Calculated properties

We ran rev-vdW-DF2 on the reaction RuHOF3* → RuOF3* + H* on Ru(0001) (remark: this method missed its lab check; further bonds break past the saddle) and found that its activation barrier relative to the adsorbed reactant is 0.42 eV.
We ran r2SCAN on O on C's site next to a vacancy of Si in 4H-SiC (P63mc) (in its lowest form at each charge) (remark: not checked against measurements) and found that its (0/−1) CTL above the VBM is 1.63 eV, its ∂(ε(0/-1) − E_VBM)/∂P is 3 meV/GPa and its shift per unit pressure of the (0/-1) trap depth measured from the conduction band edge, EC − ET is -1 meV/GPa.
When [HfF2(OH)2(H2O)2](aq) (octahedral coordination, spin singlet) is calculated with B3LYP-D4/C-PCM with 12 explicit outer waters, the average bond distance r(Hf–F) is 2.040 Å, the ⟨r(Hf–OOH)⟩ is 2.004 Å, the mean bond length ⟨Hf–Ow⟩ is 2.298 Å, the number of H-bonds donated to outer-shell waters is 6 and the number of solute–outer water hydrogen bonds with the solute as acceptor is 5.
When Al at the Σ19 (116)[1-10] symmetric tilt grain boundary in bcc Mo (one solute atom per 0.61 nm²) is calculated with r2SCAN (remark: this method missed its lab check), the E_seg at the most favorable segregation site, relative to a substitutional site in bulk Mo (negative if bound) is -0.67 eV.
When the self-trapped-hole peroxide state (q = +2) in a-In-Ga-Zn-O with In:Ga:Zn = 2:3:1 (localized within a few Å of an O site at the valence band maximum, originally coordinated by two Zn (1.90, 1.92 Å) and one In (2.07 Å)) is calculated with r2SCAN (remark: a learned potential made the glass; not checked against measurements, and a related check on crystals missed; a single hole may be bound too weakly; one site in one model), the (+2/+1) CTL below the CBM is 1.34 eV and the (+2/+1) CTL above the VBM is 0.06 eV.
We ran r2SCAN+rVV10 on the reaction Ge-O + H2 → Ge-H + H-O of one molecule with one Ge-O bond in GeO2 (amorphous) (after reaction at a typical 1.76 Å bond between the Ge under attack (4 O neighbors) and the leaving O (2 Ge neighbors, bond angle 126°)) (remark: a learned potential made the glass; reducing the cations instead may be far more favourable) and found that its Bader charge on Ge at the site of attack is 2.14 e, its partial charge (Bader) on the leaving O is -1.23 e, its partial charge (Bader) on the attacking H of the molecule is -0.26 e and its net atomic charge of the transferred H from Bader analysis is 0.65 e.
We ran ωB97M-V//ωB97X-D3(BJ) on the gas-phase ion-pair formation e⁻ + SiMe(NHMe) → SiMe⁻ + NHMe⁺ (rearranged) + e⁻ (remark: not checked against measurements) and found that its 0 K thermochemical limit for the reaction is 9.59 eV.
When the reaction Ru(chd)(CO)3(g) → Ru(s) + 11/2 C(s) + 3/2 CO2(g) + 2 CH4(g) (chd: 1,3-cyclohexadiene) is calculated with optB88-vdW//rev-vdW-DF2 (remark: this method missed its lab check, putting depositions too far uphill), the reaction energy (electronic) is -3.59 eV, the free energy of reaction, ΔGr, at 200 °C and a partial pressure of 1 bar for each gas is -4.96 eV, the free energy of reaction, ΔGr, at 300 °C and a partial pressure of 1 bar for each gas is -5.23 eV and the free energy of reaction, ΔGr, at 400 °C and a partial pressure of 1 bar for each gas is -5.48 eV.